With r2SCAN molecular dynamics, we obtain for the recoil ejection of In from the surface of bare InP(110) (kick along the outward normal to the In atom, which has 3 In-P bonds to the surface and lies 0.64 Å below the highest atom, 1.47 nm² cell at 0 K, one trajectory after a recoil of 6.812 eV) an instantaneous Ek of In in the surface-normal direction at 139.29 fs of 2.19 eV, an instantaneous Ek of In in the surface-normal direction at 168.51 fs of 1.67 eV, an instantaneous Ek of In in the surface-normal direction at 197.73 fs of 1.28 eV and an instantaneous Ek of In in the surface-normal direction at 235.29 fs of 0.97 eV.